First-principles data

r²SCAN gives hafnium on the strontium site in Ba3Sr2In4 (space group P-3m1) (1 in 8) a near-Fermi-level density of states (DOS, window half-width ≈ 0.4 eV) of 0.691 states/eV per atom. PBEsol gives neutral scandium on the aluminum site (site 3 of 4) in ScAl4N5 (space group Cm) (50-atom cell, from the pure elements) a formation energy of -0.11 eV.